Simulation summary

## Ce2O2(CN2) (space group P-3m1)
PBEsol with Hubbard-I f levels results
theoretical Eg in the Hubbard-I limit (zero or 4f-level-limited): 3.0 eV

## Yb2NiCu (space group Amm2)
PBEsol with Hubbard-I f levels results
theoretical Eg in the Hubbard-I limit (zero or 4f-level-limited): 0.0 eV

## tetragonal Sm₂Y₂BiSb (space group I4mm)
PBEsol with Hubbard-I f levels results
theoretical Eg in the Hubbard-I limit (zero or 4f-level-limited): 0.0 eV